Calculated properties

silicon (100) surface in the 2×1 reconstruction with one hydrogen atom at each end of every dimer, etch step (*Si)2(*SiH)Si(CH3) + HCl(g) → (*Si)2SiCl(CH3) + *SiH2 (HCl breaking the Si-Si dimer bond), 1.18 nm² slab model by rev-vdW-DF2//r2SCAN+rVV10 (remark: r2SCAN+rVV10 missed its lab check on barriers) → E_act (adsorbed reactants → TS) 1.12 eV, ΔE‡ measured from the separated reactants 0.96 eV, reverse barrier height 1.59 eV, overall activation barrier ΔE‡ (largest uphill difference between any state and a subsequent one) 1.12 eV
a-Si3N4 with 4.3 NH2/nm² and 4.3 NH/nm², reaction benzaldehyde → C7H6O* (in which the surface's Si-N bond parts), slab cell with a surface area of 1.16 nm² by r2SCAN+rVV10 (remark: this method missed its lab check on barriers; its edge-sharing tetrahedra may be unusually reactive; one patch of a glass that a learned potential made; the slab has a lower form) → surface reaction barrier starting from the adsorbed state 1.16 eV, transition-state energy referenced to the reactants at infinite separation 0.33 eV